Calculated properties

Task: estimate the r²SCAN result for ordered Si0.25Ge0.75 (No. 160) (-3% biaxial strain in the (0001) plane) (remark: without LO-TO splitting).
Answer: highest Γ-point phonon frequency 426 cm⁻¹